DFT results

DFT (r2SCAN) gives HfNi6Ga [P4/mmm] a slope of ln(magnetic moment) vs. ln(volume) of 1.61 and a bulk modulus B of 201 GPa.